Simulation summary

At the r²SCAN+rVV10 level, an F atom (bonded to S, and to Si of the surface) of intact adsorbed SF6 on beta-Si3N4 (0001) (clean surface) (surface coverage 0.67 nm⁻²) (remark: the surface is metastable, as it has a lower form; at best metastable, as a reacted form is lower) shows a bond length F-S of 1.72 Å, a bond length F-Si (to the surface) of 1.92 Å and a height above the adsorbate-free surface's top heavy atom of 1.1 Å. At the r²SCAN+rVV10 level, an F atom (bonded to S, and to Al of the surface) of intact adsorbed SF4 on bare alpha-Al2O3 (0001) (surface coverage 0.73 nm⁻²) (remark: partly dissociated, with a bond stretched by over 18%; at best metastable, as a reacted form is lower) shows a bond length F-S of 1.80 Å, a bond length F-Al (to the surface) of 1.89 Å and a height above the adsorbate-free surface's top heavy atom of 2.0 Å.